DFT results

| Crystal | Symmetry | Theory | Modulus of rigidity (G) [GPa] | Young modulus [GPa] | Lateral contraction ratio ν | Density ρ [g/cc] | B [GPa] | Universal anisotropy |
|---|---|---|---|---|---|---|---|---|
| Co25Ni4 intermetallic | I-43m | r2SCAN meta-GGA | 62.8 | 171 | 0.37 | 9.01 | 213 | 0.89 |
| Ag2MnGeS4 | I-4 | r2SCAN meta-GGA | 15.7 | 43.3 | 0.38 | 4.43 | 61.4 | 0.74 |
| ScMnAu4 intermetallic | P4/mmm | r2SCAN meta-GGA | 40.5 | 110 | 0.36 | 13.9 | 129 | 1.9 |
| CaFeNiP2 (calcium iron nickel phosphide) | I-4m2 | r2SCAN meta-GGA | 61.8 | 142 | 0.15 | 4.85 | 54.5 | 2.1 |